Crystal	Space group	System	Functional	Result	observed
MgBeMn2Ga4Mo3O16	P3m1	(11-20) slab	r2SCAN meta-GGA	ionization potential 4.95 eV	-
Hf7TaNi4	Imma	-	r2SCAN meta-GGA	density 13.01 g/cm³; cohesive energy 6.19 eV/atom; states at Fermi level 0.864 per eV per atom	-
CoNi8	I4/mmm	-	r2SCAN meta-GGA	magnetic moment 0.86 μB/atom	-
Ca2Fe3Sb(PO4)6	R3	-	r²SCAN+U	largest atomic moment 4.07 μB; magnetisation 0.13 T; lead of parallel spins over the best other order -14 meV per magnetic atom	-
zinc-blende BeSe	F-43m	-	evGW0 from r²SCAN	least direct gap by evGW0 6.26 eV	smallest direct gap 5.5 eV (zincblende, direct gap at zone centre)
Sn2GeTe3	Pnma	-	r2SCAN meta-GGA	magnetic moment 0.00 μB/atom	-
BaCa(O2)2	P-1	-	r2SCAN meta-GGA	electronic permittivity 3.33; lowest optical vibration at Γ 97 cm⁻¹; highest vibration at Γ, with the longitudinal shift 930 cm⁻¹	-
NaTaS2	P-6m2	-	r2SCAN meta-GGA	electronic permittivity by r2SCAN 10.06	-
GaNbN2	P63/mmc	-	DFT (PBEsol)	volume 9.9 Å³/atom	-
PdAu2Si2Se6	Pbam	-	r²SCAN+rVV10	calculated band gap 1.56 eV	-
IBr	Cmcm	-	HSE06+D3	calculated band gap 2.43 eV	-
Li5B6C6	P-31m	spin-orbit: if heavy	r2SCAN meta-GGA	phonon-limited resistivity at 300 K along the best direction in r2SCAN, with any correction for spin-orbit coupling 20.27 μΩ cm; ratio of the highest to the lowest resistivity by direction in r2SCAN, with any correction for spin-orbit coupling 1.91; phonon-limited resistivity at 77 K by Ziman's formula in r2SCAN, with any correction for spin-orbit coupling 0.65 μΩ cm; rise of the phonon-limited resistivity with temperature at 300 K 0.667 % per K; Drude lifetime of the electrons at 300 K in r2SCAN, with any correction for spin-orbit coupling 15.0 fs; plasma energy in r2SCAN, with any correction for spin-orbit coupling 3.68 eV	-
AgIn3Sb2Te2	P-4m2	temperature: 300	r²SCAN+rVV10	share of the heat-carrying phonons' scattering that is by four-phonon collisions at 300 K by the Boltzmann equation in r2SCAN 31.0 %; free path beyond which half of the heat is carried at 300 K by the Boltzmann equation in r2SCAN 35.5 nm	-
ZnAl2B6	R-3m	no spin	r²SCAN+rVV10	density 3.82 g/cm³; cohesive energy 5.20 eV/atom; states at Fermi level 0.086 per eV per atom	-
Os4AlSi3	P4/mmm	(001) surface	r2SCAN meta-GGA	work function 4.61 eV	-
YRhB2O6	C2/c	-	HSE06 hybrid DFT	calculated least direct gap 3.99 eV	-
GeOF2	Pna21	-	r2SCAN meta-GGA	bulk modulus 12 GPa	-
ThFeCo3Sn3Sb9	R3	-	r²SCAN+rVV10	volume 21.9 Å³/atom	-
NaGaSnP2	P63mc	-	r²SCAN+rVV10	density 4.01 g/cm³; energy above competing phases 13 meV/atom; cohesive energy 3.37 eV/atom	-
Mg2Be4CO4	I4/mmm	-	r2SCAN meta-GGA	Debye mean of the sound speeds 6.65 km/s; highest sound speed in any direction 12.03 km/s; lowest sound speed in any direction 5.23 km/s; acoustic impedance of a polycrystal 29.3 MRayl; least lattice thermal conductivity at 300 K by Cahill's model 1.83 W/(m K)	-
HfGeTe4	Cm	-	rev-vdW-DF2	density 6.51 g/cm³; energy above competing phases 25 meV/atom	HfGeTe4 (orthorhombic, Cmc21): density 7.35 g/cm³ (113 K, X-ray density)
PbSe3	P-421m	(101) surface	r²SCAN+rVV10	surface energy 0.37 J/m2	-
Hf2TiNb3O9N3	P21	-	HSE06 hybrid DFT	static dielectric constant 23.1	-
Sc4NbV3Ir8Sb8	P-4	-	r2SCAN meta-GGA	formation energy -0.83 eV/atom	-
ZnAs	Pbca	temperature: 900, bands: hse06, carriers: holes, doping: 19	phonons at Γ and the response to a field (r²SCAN+rVV10)	static permittivity, as AMSET was given it 22.6; polar phonon's effective energy 20 meV	-
La2Ti4O11	P63/m	-	r2SCAN meta-GGA	volume 11.3 Å³/atom	-
TlBiTe2	R-3m	-	r²SCAN+rVV10	density 8.00 g/cm³; energy above competing phases -34 meV/atom; cohesive energy 2.82 eV/atom	density 8.06 g/cm³ (rhombohedral, experimental density)
LiAgAl2Te4	I-4	-	r2SCAN meta-GGA	magnetic moment 0.00 μB/atom	-
Cu2CdSiTeSe3	Cm	-	r²SCAN+rVV10	volume 23.4 Å³/atom	-
Zr3OS5	Cm	-	r²SCAN+rVV10	bulk modulus 37 GPa	-
SbTeI	Pnma	(102) slab	r²SCAN+D4	surface energy 0.21 J/m2	-
H2O	Cmc21	-	HSE06 hybrid DFT	calculated least direct gap 7.51 eV	H2O (ice, P63/mmc): optical gap 7.4 eV (ultraviolet absorption edge)